formula  symmetry  case  functional  result
lonsdaleite (carbon)  P63/mmc  (0001) slab, hydrogen-terminated film, 12.5 Å thick  HSE06@PBE  ionization energy 3.7 eV
SrLaBi intermetallic  I4/mmm  -  GGA-PBE  density of states within about 0.2 eV of the Fermi level 0.977 states/eV per atom